{"compound": "TiNi4P2", "space_group": "P42/mnm, no. 136", "method": "r2SCAN", "absorptive part of the interband relative permittivity at 0.5 eV": 74, "absorptive part of the interband relative permittivity at 0.75 eV": 65, "absorptive part of the interband relative permittivity at 1 eV": 36, "absorptive part of the interband relative permittivity at 1.25 eV": 28, "absorptive part of the interband relative permittivity at 1.5 eV": 22, "absorptive part of the interband relative permittivity at 2 eV": 16}
{"compound": "WGe2", "space_group": "Pnma, no. 62", "method": "r2SCAN", "absorptive part of the interband relative permittivity at 0.5 eV": 10, "absorptive part of the interband relative permittivity at 0.75 eV": 7.6, "absorptive part of the interband relative permittivity at 1 eV": 8.3, "absorptive part of the interband relative permittivity at 1.25 eV": 8.4, "absorptive part of the interband relative permittivity at 1.5 eV": 8.9, "absorptive part of the interband relative permittivity at 2 eV": 11}
{"compound": "ordered Ta1.5Nb1.5Pd", "space_group": "C2/m, no. 12", "method": "r2SCAN", "absorptive part of the interband relative permittivity at 0.5 eV": 101, "absorptive part of the interband relative permittivity at 0.75 eV": 65, "absorptive part of the interband relative permittivity at 1 eV": 53, "absorptive part of the interband relative permittivity at 1.25 eV": 43, "absorptive part of the interband relative permittivity at 1.5 eV": 36, "absorptive part of the interband relative permittivity at 2 eV": 28}
{"compound": "GdI", "space_group": "R-3m, no. 166", "method": "r2SCAN+rVV10", "absorptive part of the interband relative permittivity at 0.5 eV": 4.3, "absorptive part of the interband relative permittivity at 0.75 eV": 3.3, "absorptive part of the interband relative permittivity at 1 eV": 3.8, "absorptive part of the interband relative permittivity at 1.25 eV": 8.5, "absorptive part of the interband relative permittivity at 1.5 eV": 5.3, "absorptive part of the interband relative permittivity at 2 eV": 5.3}
{"compound": "Ca2Mg", "space_group": "Cmcm", "method": "r2SCAN", "absorptive part of the interband relative permittivity at 0.5 eV": 65, "absorptive part of the interband relative permittivity at 0.75 eV": 37, "absorptive part of the interband relative permittivity at 1 eV": 21, "absorptive part of the interband relative permittivity at 1.25 eV": 12, "absorptive part of the interband relative permittivity at 1.5 eV": 8.4, "absorptive part of the interband relative permittivity at 2 eV": 7.8}
{"compound": "BaLaPd2Sn4", "space_group": "Amm2, no. 38", "method": "r2SCAN", "absorptive part of the interband relative permittivity at 0.5 eV": 44, "absorptive part of the interband relative permittivity at 0.75 eV": 27, "absorptive part of the interband relative permittivity at 1 eV": 18, "absorptive part of the interband relative permittivity at 1.25 eV": 15, "absorptive part of the interband relative permittivity at 1.5 eV": 15, "absorptive part of the interband relative permittivity at 2 eV": 14}
{"compound": "Ca2Ag3AuGa4", "space_group": "P-4m2, no. 115", "method": "r2SCAN", "absorptive part of the interband relative permittivity at 0.5 eV": 101, "absorptive part of the interband relative permittivity at 0.75 eV": 48, "absorptive part of the interband relative permittivity at 1 eV": 27, "absorptive part of the interband relative permittivity at 1.25 eV": 21, "absorptive part of the interband relative permittivity at 1.5 eV": 20, "absorptive part of the interband relative permittivity at 2 eV": 11}
{"compound": "ZrTa3Co2", "space_group": "Fmm2, no. 42", "method": "r2SCAN", "absorptive part of the interband relative permittivity at 0.5 eV": 126, "absorptive part of the interband relative permittivity at 0.75 eV": 72, "absorptive part of the interband relative permittivity at 1 eV": 49, "absorptive part of the interband relative permittivity at 1.25 eV": 42, "absorptive part of the interband relative permittivity at 1.5 eV": 39, "absorptive part of the interband relative permittivity at 2 eV": 27}
{"compound": "RuRhPt2", "space_group": "P4mm, no. 99", "method": "r2SCAN", "absorptive part of the interband relative permittivity at 3 eV": 16, "absorptive part of the interband relative permittivity at 5 eV": 4.4}
{"compound": "La2Cu2P3", "space_group": "C2/m, no. 12", "method": "r2SCAN", "absorptive part of the interband relative permittivity at 3 eV": 12, "absorptive part of the interband relative permittivity at 5 eV": 9.0}
{"compound": "AgAu5", "space_group": "Cm, no. 8", "method": "r2SCAN", "absorptive part of the interband relative permittivity at 0.5 eV": 55, "absorptive part of the interband relative permittivity at 0.75 eV": 12, "absorptive part of the interband relative permittivity at 1 eV": 5.1, "absorptive part of the interband relative permittivity at 1.25 eV": 3.0, "absorptive part of the interband relative permittivity at 1.5 eV": 2.1, "absorptive part of the interband relative permittivity at 2 eV": 2.3}
{"compound": "ordered MgIn0.8Ga0.2", "space_group": "P4/mmm, no. 123", "method": "r2SCAN", "absorptive part of the interband relative permittivity at 3 eV": 8.0, "absorptive part of the interband relative permittivity at 5 eV": 1.3}
{"compound": "PtCu2Zn", "space_group": "I-4m2, no. 119", "method": "r2SCAN", "absorptive part of the interband relative permittivity at 0.5 eV": 31, "absorptive part of the interband relative permittivity at 0.75 eV": 22, "absorptive part of the interband relative permittivity at 1 eV": 28, "absorptive part of the interband relative permittivity at 1.25 eV": 20, "absorptive part of the interband relative permittivity at 1.5 eV": 19, "absorptive part of the interband relative permittivity at 2 eV": 17}
{"compound": "Ca2PdAu3Al4", "space_group": "P-4m2", "method": "r2SCAN", "absorptive part of the interband relative permittivity at 3 eV": 5.9, "absorptive part of the interband relative permittivity at 5 eV": 5.8}
{"compound": "Ca3Ta3NbN8", "space_group": "R-3m, no. 166", "method": "r2SCAN", "absorptive part of the interband relative permittivity at 0.5 eV": 19, "absorptive part of the interband relative permittivity at 0.75 eV": 7.1, "absorptive part of the interband relative permittivity at 1 eV": 1.3, "absorptive part of the interband relative permittivity at 1.25 eV": 0.46, "absorptive part of the interband relative permittivity at 1.5 eV": 0.31, "absorptive part of the interband relative permittivity at 2 eV": 0.73}
{"compound": "Er5Ni3Al3Ge4", "space_group": "Pmmn, no. 59", "method": "r2SCAN", "absorptive part of the interband relative permittivity at 0.5 eV": 48, "absorptive part of the interband relative permittivity at 0.75 eV": 32, "absorptive part of the interband relative permittivity at 1 eV": 25, "absorptive part of the interband relative permittivity at 1.25 eV": 22, "absorptive part of the interband relative permittivity at 1.5 eV": 24, "absorptive part of the interband relative permittivity at 2 eV": 21}
{"compound": "Sc4GeSiC", "space_group": "Cmcm", "method": "r2SCAN", "absorptive part of the interband relative permittivity at 3 eV": 11, "absorptive part of the interband relative permittivity at 5 eV": 8.1}
{"compound": "Ba3Ni2P4", "space_group": "C2/m", "method": "r2SCAN", "absorptive part of the interband relative permittivity at 0.5 eV": 23, "absorptive part of the interband relative permittivity at 0.75 eV": 16, "absorptive part of the interband relative permittivity at 1 eV": 11, "absorptive part of the interband relative permittivity at 1.25 eV": 8.4, "absorptive part of the interband relative permittivity at 1.5 eV": 7.9, "absorptive part of the interband relative permittivity at 2 eV": 7.0}
{"compound": "Y4PNS2", "space_group": "P2/m, no. 10", "method": "r2SCAN", "absorptive part of the interband relative permittivity at 0.5 eV": 33, "absorptive part of the interband relative permittivity at 0.75 eV": 18, "absorptive part of the interband relative permittivity at 1 eV": 8.7, "absorptive part of the interband relative permittivity at 1.25 eV": 6.2, "absorptive part of the interband relative permittivity at 1.5 eV": 4.2, "absorptive part of the interband relative permittivity at 2 eV": 2.7}
{"compound": "Ti3BiN", "space_group": "Cmcm", "method": "r2SCAN", "absorptive part of the interband relative permittivity at 3 eV": 15, "absorptive part of the interband relative permittivity at 5 eV": 9.5}
{"compound": "PbGaTeO6", "space_group": "P-31c, no. 163", "method": "r2SCAN", "absorptive part of the interband relative permittivity at 3 eV": 2.6, "absorptive part of the interband relative permittivity at 5 eV": 0.81}
{"compound": "Sr2PdAu3", "space_group": "Pmm2, no. 25", "method": "r2SCAN", "absorptive part of the interband relative permittivity at 3 eV": 10, "absorptive part of the interband relative permittivity at 5 eV": 4.4}
{"compound": "TaMnFe2C", "space_group": "P4/mmm, no. 123", "method": "r2SCAN", "absorptive part of the interband relative permittivity at 0.5 eV": 27, "absorptive part of the interband relative permittivity at 0.75 eV": 32, "absorptive part of the interband relative permittivity at 1 eV": 35, "absorptive part of the interband relative permittivity at 1.25 eV": 26, "absorptive part of the interband relative permittivity at 1.5 eV": 27, "absorptive part of the interband relative permittivity at 2 eV": 28}
{"compound": "Ni2AuSe4", "space_group": "P-1, no. 2", "method": "r2SCAN", "absorptive part of the interband relative permittivity at 0.5 eV": 27, "absorptive part of the interband relative permittivity at 0.75 eV": 29, "absorptive part of the interband relative permittivity at 1 eV": 22, "absorptive part of the interband relative permittivity at 1.25 eV": 18, "absorptive part of the interband relative permittivity at 1.5 eV": 17, "absorptive part of the interband relative permittivity at 2 eV": 12}